First-principles data

With LDA, we obtain for Al substituting for Sc (site 1 of 3) in YSc5N6 (P2/m) (1 in 10) (remark: doubtful: it includes the strain energy of another functional's geometry) a substitutional energy of 2.4 eV.